Simulation summary

Crystal & Symmetry & Theory & Cell volume per atom [Å3/atom] \\
\hline
Ga$_{7}$N$_{6}$As & R3m & GFN1-xTB (tight binding) & 14.4 \\